ωB97M-V//ωB97X-D3(BJ) run on gas-phase dissociation HfCpBr → HfBr + Cp (remark: not checked against measurements; a ground state's spin is unsure; spin-contaminated) finished: bond dissociation energy at 0 K = 4.68 eV